HSE03 run on ordered Cd0.2Zn0.8O (100) surface (space group #82), t_film = 14.7 Å finished: calculated smallest direct gap = 1.882 eV
optB88-vdW run on HfSn3S5Se3 (space group Pm), sheet, 1 layer finished: calculated smallest direct gap = 0.840 eV
hybrid DFT (HSE06) run on HfGeO4 (space group I41/amd) finished: calculated smallest direct gap = 6.292 eV
hybrid DFT (HSE06) run on Mg2PbF6 (11-20) surface (space group #162), t_film = 10.6 Å finished: calculated smallest direct gap = 6.700 eV
TASK run on SnSSe (space group #10), ultrathin sheet, 1 ML finished: calculated smallest direct gap = 1.785 eV
hybrid DFT (HSE06) run on Fr2Na3Br5 (010) surface (space group #12), t_film = 4.7 Å finished: calculated smallest direct gap = 4.919 eV
hybrid DFT (HSE06) run on ordered AlP0.5Sb0.5 (space group #122) finished: calculated smallest direct gap = 1.803 eV
DFT (r2SCAN) run on CaMg2P2O8 (10-11) surface (space group #147), t_film = 3.8 Å finished: calculated smallest direct gap = 5.359 eV
HISS run on PbSn2S2Se (space group #36) finished: calculated smallest direct gap = 0.616 eV
mBEEF run on Ag2S3 (space group Fdd2) finished: calculated smallest direct gap = 1.499 eV
DFT (LDA) run on ordered Mg0.5Cd0.5S0.5Se0.5 (space group #6) finished: calculated smallest direct gap = 1.247 eV
DFT (PBEsol) run on FrTl2Cl3 (space group #139) finished: calculated smallest direct gap = 2.988 eV
HISS run on GaAlNAs (space group #31) (remark: doubtful) finished: calculated smallest direct gap = 0.457 eV
DFT (r2SCAN) run on La2Se3 (010) surface (space group #11), t_film = 10.6 Å finished: calculated smallest direct gap = 1.713 eV; vs measured: bulk La2Se3 (I-43d): band gap = 2.3 eV
hybrid DFT (HSE06) run on Ga5N2PAs2 (11-20) surface (space group #160), t_film = 3.6 Å finished: calculated smallest direct gap = 2.880 eV
DFT (r2SCAN) run on BeZnSn2As4 (100) surface (space group #121), t_film = 11.5 Å (remark: doubtful: the gap is so narrow that the bands may be crossed or inverted) finished: calculated smallest direct gap = 0.077 eV
hybrid DFT (HSE06) run on AgAlO2 (100) surface (space group #33), t_film = 5.3 Å finished: calculated smallest direct gap = 3.394 eV
vdW-DF-C09 run on Sr2Zn3As2O2 (100) surface (space group #139), t_film = 4.1 Å finished: calculated smallest direct gap = 0.788 eV
DFT (r2SCAN) run on Ga5N2As2Sb (space group R3m), (11-20) surface, 5.6 Å film finished: calculated smallest direct gap = 0.812 eV
hybrid DFT (HSE06) run on ordered Sn0.5Si1.5GeC (110) surface (space group #42), t_film = 9.8 Å finished: calculated smallest direct gap = 0.478 eV
HSE06@PBE run on ordered Ge0.5Si0.5O2 (space group #7) finished: calculated smallest direct gap = 6.348 eV
hybrid DFT (HSE06) run on AgCd2GaO4 (100) surface (space group #121), t_film = 12.8 Å finished: calculated smallest direct gap = 1.430 eV
HISS+SOC run on Ba3In2As4 (space group C2/m), (110) surface, 12.5 Å film finished: calculated smallest direct gap = 1.432 eV
rev-vdW-DF2 run on PbCdSe2 (10-10) surface (space group #186), t_film = 11.0 Å finished: calculated smallest direct gap = 1.317 eV
hybrid DFT (HSE06) run on InAl5As6 (space group #5) finished: calculated smallest direct gap = 2.159 eV, directionally averaged hole effective mass (harmonic mean) = 0.240 mₑ
GW (G0W0@PBE) run on Ge2SeTe (space group Cm), (010) surface, 4.0 Å film finished: calculated smallest direct gap = 1.921 eV
DFT (PBEsol) run on Cd2OS (110) surface (space group #122), t_film = 3.9 Å (remark: doubtful: this method may have relaxed the cell to another structure than the given one) finished: calculated smallest direct gap = 1.812 eV
DFT (PBEsol) run on Mg3SSe2 (010) surface (space group #71), t_film = 10.7 Å finished: calculated smallest direct gap = 2.356 eV
DFT (PBEsol) run on YSc2InN4 (space group #74) finished: calculated smallest direct gap = 0.712 eV
HSE06+D3 run on CuC2NH2Br (space group #2) finished: calculated smallest direct gap = 2.473 eV
hybrid DFT (HSE06) run on PbCd2SeTe2 (space group Cm) finished: calculated smallest direct gap = 2.164 eV
HISS run on In6TeS2Se3 (space group #8), ultrathin sheet, 1 ML finished: calculated smallest direct gap = 2.592 eV, directionally averaged hole effective mass (harmonic mean) = 0.296 mₑ